{"compound": "auricupride (AuCu3)", "system": "In_Au defect, 1 out of 8", "method": "mBEEF", "remark": "doubtful: it includes the strain energy of another functional's geometry", "substitution energy E_sub [eV]": 0.59}